Computed values

orthorhombic TiMn<sub>6</sub>Al<sub>5</sub> (#71) was studied in r2SCAN, where its ΔH<sub>f</sub> equals -0.3 eV atom⁻¹.